trigonal SrMnIrO$_6$ (P312, No. 149)
functional: r2SCAN meta-GGA
volume: 13 Å³/atom

monoclinic CsCuI$_2$ (C2/c, No. 15)
functional: HSE06, on r2SCAN+rVV10's cells
slope of the HSE06 band gap with pressure: 42 meV per GPa
HSE06 gap's slope with the logarithm of the volume: -0.60 eV

hexagonal CsScBr$_3$ (P6$_3$/mmc, No. 194)
functional: r2SCAN meta-GGA
net moment: 0.0 μB/atom

hexagonal ordered Hf$_{0.5}$Zr$_{0.5}$IrSn (P-6, No. 174)
functional: r2SCAN meta-GGA
net moment: 0.0 μB/atom